DFT results

According to r2SCAN meta-GGA, ordered Zr0.75Ti0.25N [Pm-3m] has a differential Raman cross section per unit volume of the strongest line of 0 ×10⁻⁹ per cm per sr and a Raman efficiency summed over all modes of 0 ×10⁻⁹ per cm per sr.

According to r2SCAN meta-GGA, B2 RhYb has a differential Raman cross section per unit volume of the strongest line of 0 ×10⁻⁹ per cm per sr and a Raman efficiency summed over all modes of 0 ×10⁻⁹ per cm per sr.

According to r2SCAN meta-GGA, antiperovskite InNd3N [Pm-3m] has a differential Raman cross section per unit volume of the strongest line of 0 ×10⁻⁹ per cm per sr and a Raman efficiency summed over all modes of 0 ×10⁻⁹ per cm per sr.

According to r2SCAN meta-GGA, Ti4CN3 [Pm-3m] has a differential Raman cross section per unit volume of the strongest line of 0 ×10⁻⁹ per cm per sr and a Raman efficiency summed over all modes of 0 ×10⁻⁹ per cm per sr.